DFT-PBEsol gives the Σ17 (223)/[1-10] symmetric tilt GB in B1-TiN (remark: not checked against measurements) a grain boundary formation energy of 2.487 J m-2. DFT-r2SCAN predicts that the substitutional In-Pd pair (both on Ag sites) in metallic silver in Fm-3m, no. 225 (supercell of 108 sites, pair distance 2.79 Å, ideal sites 2.90 Å apart, 4 shared host neighbours) (remark: this method missed its lab check on indium's pairs in Cu and Ag) has a pair binding energy (positive when binding is favorable) of 0.110 eV. LAK on r²SCAN geometries predicts that an In atom (bonded to 4 O; to 6 O without the defect; 3.71 Å from the defect) at interstitial H (charge +1; as a hydroxyl; nearest metals Zn at 2.6 Å, Zn at 2.6 Å, Zn at 2.7 Å, In at 2.9 Å and Ga at 3.1 Å) in a-InGaZnO4 model prepared by cooling at 270 K/ps (remark: such values missed their lab check, which had only other elements; a learned potential made the glass) has a ¹¹⁵In nuclear quadrupole coupling constant (C_Q) of 240 MHz. r²SCAN+rVV10 gives a neutral Zn atom on In's site in mixed-dimer (2×4) reconstruction of clean InP(001) (2.77 nm² supercell) (remark: includes a rearrangement of the surface) a Bader charge of the Zn atom (in the second atomic layer (a fourfold site next to one cation)) of 0.60 e. DFT-r2SCAN predicts that NaCl-type AlN with B substituting 12.5% of the cations (fully relaxed, single Al42B6N48 SQS) (remark: the same calculation in r2SCAN+rVV10 missed its lab check) has a relative energy (wurtzite phase = 0) of 432.6 meV per formula unit. scalar-relativistic CCSD(T) gives an isolated pair of neutral C and In atoms (lowest electronic state found, relative to the separate atoms) (remark: not checked against measurements) an interaction energy at a separation of 1.6 Å of 1.265 eV, an interaction energy at a separation of 1.8 Å of -1.358 eV and an interaction energy at a separation of 2 Å of -2.465 eV. PBEsol ΔSCF on r²SCAN geometries gives interstitial N in C in Fd-3m (charge -1, atom: N with 3 C at 1.27 to 1.38 Å, part of the defect) (remark: such values missed their lab check) a N 1s BE shift referenced to the nitrogen-on-carbon defect with charge +1 of -6.26 eV. DFT-HSE06 gives the H_i-Ge_Ga complex in wurtzite gallium mononitride (most stable configuration of each charge state) (remark: the pair may not be bound; not checked against measurements) a formation energy change ΔE_form at the VBM for defect charge +2 and a -1.5% hydrostatic change in cell volume of 125 meV, a formation energy change ΔE_form at the VBM for defect charge +2 and a +1.5% hydrostatic change in cell volume of -122 meV, a formation energy at -2% (001) biaxial strain relative to the unstrained crystal, charge state +2, Fermi level at the valence band maximum of 320 meV, a formation energy at +2% (001) biaxial strain relative to the unstrained crystal, charge state +2, Fermi level at the valence band maximum of -19 meV, a ΔE_form (-1% strain, uniaxial stress ∥ [100], q = +2, EF at VBM, most stable orientation) of 126 meV and a ΔE_form (+1% strain, uniaxial stress ∥ [100], q = +2, EF at VBM, most stable orientation) of 20 meV.